Calculated properties

formula  symmetry  case  theory  remark  result
Zn₂Pd₉Hf  P4/mmm  In_Zn, substituted fraction x = 1/4  LDA  -  density of electronic states g(E) within roughly 0.4 eV on either side of the Fermi level 0.771 states/eV per atom
ZnPdIr₂Sc₄  R-3m  Pd_Zn⁰, cell size N_atoms = 32  vdW-DF3-opt1  -  density of electronic states g(E) within roughly 0.4 eV on either side of the Fermi level 0.571 states/eV per atom
Ti₂CSi MAX phase  -  Ga_Si, 12.5% Ga-doped  PBEsol  -  density of electronic states g(E) within roughly 0.4 eV on either side of the Fermi level 0.365 states/eV per atom
Al₁₃Mg₃  Amm2  Mn_Mg (next to 10 Al and 2 Mg), substituted fraction x = 1/6  LDA  -  density of electronic states g(E) within roughly 0.4 eV on either side of the Fermi level 0.395 states/eV per atom; electron spin polarization in an energy window around EF -5.89 %; total spin moment per cell 2.895 μ_B; largest on-site spin moment 3.246 μ_B
Ru₂Ni₂VSi₃  P-4m2  -  HSE06  -  density of electronic states g(E) within roughly 0.4 eV on either side of the Fermi level 0.398 states/eV per atom
Cr₇Se₈  C2/m  -  r²SCAN  -  density of electronic states g(E) within roughly 0.4 eV on either side of the Fermi level 0.475 states/eV per atom; electron spin polarization in an energy window around EF 9.38 %; largest on-site spin moment 3.510 μ_B
SnWS₄  Pmmn  -  optB86b-vdW  -  density of electronic states g(E) within roughly 0.4 eV on either side of the Fermi level 0.384 states/eV per atom
LaRh6Ge3As  P-6m2  -  r2SCAN-L  -  density of electronic states g(E) within roughly 0.4 eV on either side of the Fermi level 0.409 states/eV per atom
WSiC2  R3m  neutral C vacancy (4-fold site), 28-atom cell  r²SCAN  -  density of electronic states g(E) within roughly 0.4 eV on either side of the Fermi level 0.372 states/eV per atom
V4NiGaC2  P-6m2  Si substituting for Ga, 1 in 4  r²SCAN  -  density of electronic states g(E) within roughly 0.4 eV on either side of the Fermi level 0.595 states/eV per atom
Fe4Pt3Ni  C2/m  Co substituting for Pt (next to 8 Fe, 2 Ni and 2 Pt), 8.33% Co  optPBE-vdW  -  density of electronic states g(E) within roughly 0.4 eV on either side of the Fermi level 0.857 states/eV per atom; electron spin polarization in an energy window around EF -25.41 %; total spin moment per cell 51.06 μ_B; largest on-site spin moment 2.761 μ_B
InAuSb  F-43m  Si_Sb, substituted fraction x = 1/8  optPBE-vdW  doubtful  density of electronic states g(E) within roughly 0.4 eV on either side of the Fermi level 0.532 states/eV per atom
Cr₃Nb₂Si  R-3m  Cr_Si⁰, cell size N_atoms = 24  r2SCAN-L  -  density of electronic states g(E) within roughly 0.4 eV on either side of the Fermi level 0.787 states/eV per atom
CsCuF3  I4/mcm  -  r²SCAN  -  density of electronic states g(E) within roughly 0.4 eV on either side of the Fermi level 0.220 states/eV per atom
Pd3Cu3Ga2  Pmmm  -  optB88-vdW  -  density of electronic states g(E) within roughly 0.4 eV on either side of the Fermi level 0.307 states/eV per atom
rock-salt gallium monotelluride  Fm-3m  Sb_Ga, substituted fraction x = 1/16  r2SCAN+SOC  -  density of electronic states g(E) within roughly 0.4 eV on either side of the Fermi level 0.388 states/eV per atom